Computed values

r2SCAN+rVV10 gives CsCl-type YAg(100)/cubic GaAs(100) a shortest distance across of 2.72 Å and an interface dipole of -2.03 eV.
dielectric-dependent PBE0 gives InGaAs2 covered by a-Y0.6Al0.4O1.5 (remark: a learned potential made the glass; this method failed its lab check) a computed insulator gap of 6.206 eV.
r2SCAN with HSE06 band edges predicts that ZrBi/4H-SiC(000-1) (remark: this method failed its lab check) has an electron barrier of 1.51 eV and a hole barrier of 1.62 eV.
r2SCAN+rVV10 with HSE06 band edges predicts that Fm-3m KCl(100) on I-42m Zr3GeO8(001) has a valence offset (film less substrate) of 0.23 eV and a conduction offset (film less substrate) of 1.11 eV.
r2SCAN with HSE06 band edges predicts that Rh/AlAs(001) (remark: this method failed a lab check: a barrier's change between two contacts on one III–V crystal; this method failed a lab check: a barrier's change between two nitrides or other such compounds on Si or Ge) has an electron barrier of 1.11 eV and a hole barrier of 0.88 eV.
r2SCAN+rVV10 predicts that the interface between Os(0001) and Li-terminated LiAlO2(101) has a spacing of 2.13 Å.
r2SCAN+rVV10 gives hexagonal NbN(10-10)/tetragonal Cu2ZnSnSe4(100) (remark: this method failed a lab check: work of separation) a work of separation of 0.24 J/m².
r2SCAN+rVV10 predicts that the interface between Ag(111) and corundum-structured Al2O3(11−20) (remark: this method failed a lab check: a work of adhesion's change between two substrates) has a work of separation of 0.74 J/m², a work of adhesion (at most twice the metal's surface energy) of 0.74 J/m² and a contact angle of 114 degrees. Measurements on Ag on Al2O3 find a work of adhesion of 0.325 J/m² (liquid metal, sessile drop).
r2SCAN+rVV10 predicts that orthorhombic CuTe(001)/orthorhombic Ru4Si3(001) has a work of separation of 1.28 J/m², a shortest distance across of 2.61 Å and a contact potential of -0.03 eV.
r2SCAN+rVV10 predicts that P63/mmc Re(0001) on P63/mmc BaNiO3(10-10) (remark: this method failed a lab check: work of separation) has a work of separation of 1.66 J/m².
DFT-r2SCAN predicts that C in place of Si at the interface of Ti5Si3(0001) on Si(111) (0.49×10¹⁴ per cm²) (remark: another sort of site lies lower; an idealized interface; this method failed its lab check) has a shift of the electron barrier (doped less clean) of -0.02 eV.
r2SCAN+rVV10 predicts that hexagonal K3Bi(10-11)/tetragonal K2HgO2(101) has a work of separation of 0.56 J/m², a shortest distance across of 2.59 Å and an interface dipole of 1.20 eV.